Crystal  Space group  Case  Method  Remark  Result
Mg1 O1  -  Ti–vacancy defect pair (Ti_Mg–V_O), charge 0, spin 1, about C4v symmetry, nucleus: O with 5 Mg at 2.08 to 2.10 Å and 1 Ti at 2.27 Å, 2.27 Å from the atom with the most spin  r2SCAN on HSE06 geometries  -  ¹⁷O quadrupolar coupling constant CQ -0.37 MHz; spin-up minus spin-down electron count in the atom's Voronoi cell 0.033 electrons
PtSSe (Se-Pt-S from the bottom) on PtSe2 bilayer in AbC CbA stacking  -  anion positions in capital letters, lowest plane first, strained to remove the lattice mismatch  r2SCAN+rVV10  not checked against measurements  E_tot − E_tot(AbC AcB stacking) 98.86 meV per unit cell; d_int (distance between the layers' facing atomic planes) 3.866 Å; electrostatic potential jump from the vacuum below to the vacuum above -720.6 mV
MoC  P-6m2  Y on Mo's site, rich limits set by the pure elements or spontaneous vacancies, ignoring other compounds  RPBE on r2SCAN geometries  not checked against measurements  solution energy of Y under Mo-rich conditions, relative to bulk Y 3.38 eV; solution energy of Y under C-rich conditions, relative to bulk Y 3.01 eV
interstitial H near the interface of SiO2 on relaxed Si0.25Ge0.75(001)  -  8.6 Å into the Si0.25Ge0.75 from interface 1, bonded to 1 Ge + 1 Si at charge +1, bonded to 1 Si at charge -1, Fermi level at the VBM of Si0.25Ge0.75, against H2 molecules  HISS  one site in one model; not checked against measurements  formation energy of the +1 charge state 1.01 eV; formation energy of the 0 charge state 1.82 eV; formation energy of the -1 charge state 2.10 eV
hydroxyl-covered monoclinic HfO2(-111) with OH densities of 2.3 nm⁻² (terminal) and 2.3 nm⁻² (bridging)  -  N atom (in C4H12NSi; bonded to 2 C and Si, and to Hf of the surface) of the adsorbed product of the step O-H* + SiH2(NEt2)2 → O-SiH2(NEt2)* + HNEt2, surface coverage 0.76 nm⁻²  PBEsol ΔSCF on r2SCAN+rVV10 geometries  not checked against measurements; the product may have lower forms  N 1s core-level BE shift referenced to N bonded to 2 C and Si in the isolated BDEAS precursor 0.17 eV
4H-SiC(000-1) with one H on each top C atom, after adsorbing 12.2 O per nm²  -  periodic surface cell, 0.98 nm² in area  HSE06//r2SCAN+rVV10  a rebuilt layer, which a real surface needn't reach; on the hexagonally stacked one of this polytype's two terraces; r2SCAN+rVV10 missed its lab check on level shifts  VBM of the upper half of the slab vs. vacuum -4.85 eV; lowest unoccupied state in the upper half of the slab, referenced to the vacuum level -0.57 eV
gaseous BrF2  -  name: bromine difluoride  binary-encounter-Bethe (BEB) theory on G0W0 levels//ωB97X-D3(BJ)  this method missed its lab check  peak electron-impact total ionization cross section (TICS) 6.11 Å²
luzonite Ga0.75Al0.25As  -  substitutional Sc on the Ga site (Sc_Ga), chemically ordered alloy, elemental reservoirs (Δμi = 0 for all species)  r2SCAN with HSE06 band edges  not checked against measurements  energy of defect formation with the Fermi level at the gap centre -0.71 eV; favored charge state for the Fermi level at the gap center 0.00 e